First-principles data

Zr$_4$AlSn [I422]; r2SCAN meta-GGA; room-temperature resistivity 49.8 μΩ cm
La$_2$Ag$_3$NiAl$_2$ [P3m1]; r2SCAN meta-GGA; room-temperature resistivity 44.3 μΩ cm
LaPtNiZn [R3m]; r2SCAN meta-GGA; room-temperature resistivity 22.6 μΩ cm
Sc4Ir2Au [R-3m]; r2SCAN meta-GGA; room-temperature resistivity 18.2 μΩ cm
TiW$_2$CN$_2$ [Cm]; GGA-PBEsol (remark: doubtful); room-temperature resistivity 23.2 μΩ cm
CaIn$_2$Si$_2$ [P$\bar{3}$m1]; r2SCAN meta-GGA (remark: doubtful); room-temperature resistivity 55.7 μΩ cm
HfAuZn$_2$ [F$\bar{4}$3m], on the lattice of HfPdZn2; r2SCAN meta-GGA; room-temperature resistivity 28.4 μΩ cm
orthorhombic cobalt monophosphide; r2SCAN meta-GGA; room-temperature resistivity 30.4 μΩ cm